* Ba3SrPd4Te4 [C2], -0.75% biaxial strain in the (010) plane: DFT-r2SCAN maximum first-shell bond length around tellurium 2.730 Å, strain perpendicular to the (010) plane 0.577 %
* Ti2Sb2TeSe [Imm2]: DFT-r2SCAN maximum first-shell bond length around tellurium 2.983 Å
* Sc7Ge2Te2 [Imm2], +0.75% uniaxial strain along [001]: DFT-r2SCAN maximum first-shell bond length around tellurium 3.070 Å, mean transverse strain ε_trans -0.208 %
* monoclinic molybdenum ditelluride, under an applied pressure of 0.5 GPa: r2SCAN+D3(BJ) maximum first-shell bond length around tellurium 2.818 Å, volumetric strain -1.673 %
* As4Te3S3 [Cm], +1.2% biaxial strain in the (001) plane: HSE06+D3 maximum first-shell bond length around tellurium 3.055 Å, strain perpendicular to the (001) plane -0.783 %
* BiSb3S3Te3 [Imm2]: DFT-r2SCAN maximum first-shell bond length around tellurium 3.585 Å
* AgTeS2 [Pmn21], at 2 GPa: DFT-r2SCAN maximum first-shell bond length around tellurium 2.375 Å, volumetric strain -6.102 %
* AgInTeS [I212121]: DFT-r2SCAN maximum first-shell bond length around tellurium 2.811 Å
* La2YBiTe2 [Imm2]: DFT-r2SCAN maximum first-shell bond length around tellurium 3.285 Å
* PdTe2Br6 [P-1]: rVV10 maximum first-shell bond length around tellurium 2.618 Å
* Al5Sb3Te3 [Pmm2], biaxially strained by +0.5% in the (001) plane: DFT-HSE06 maximum first-shell bond length around tellurium 2.697 Å, strain perpendicular to the (001) plane -0.432 %
* Ag10Te4SeS [C2], under an applied pressure of 1.5 GPa: DFT-r2SCAN maximum first-shell bond length around tellurium 3.110 Å, volumetric strain -4.131 %
* SnTeS4 [P-1]: r2SCAN+D3(BJ) maximum first-shell bond length around tellurium 2.885 Å
* ordered ZnSe0.2Te0.8 [Cm], +2% axial strain in the [001] direction: DFT-r2SCAN maximum first-shell bond length around tellurium 2.680 Å, mean transverse strain ε_trans -0.432 %
* HgPb3Se2Te2 [Cmmm], biaxially strained by +1.2% in the (010) plane: DFT-r2SCAN maximum first-shell bond length around tellurium 3.252 Å, strain perpendicular to the (010) plane -0.495 %
* Sn3Mg2Se2Te3 [Immm], +0.75% biaxial strain in the (001) plane: DFT-HSE06 maximum first-shell bond length around tellurium 3.178 Å, strain perpendicular to the (001) plane -0.461 %
* C2N2Te [Cmce], at 3 GPa: HSE06+D3 maximum first-shell bond length around tellurium 2.076 Å, volumetric strain -17.78 %
* Sn2Cd2Se3Te [C2/m], under an applied pressure of 0.5 GPa: DFT-r2SCAN maximum first-shell bond length around tellurium 3.091 Å, volumetric strain -0.888 %
* Bi2TeO6 [Cmce], +1% axial strain in the [010] direction: DFT-r2SCAN maximum first-shell bond length around tellurium 1.957 Å, mean transverse strain ε_trans -0.204 %
* K2In2S3Te [C2], biaxially strained by +1% in the (010) plane: DFT-HSE06 maximum first-shell bond length around tellurium 2.805 Å, strain perpendicular to the (010) plane -0.748 %
* Rb2PbTe2 [Ibam]: DFT-HSE06 maximum first-shell bond length around tellurium 3.149 Å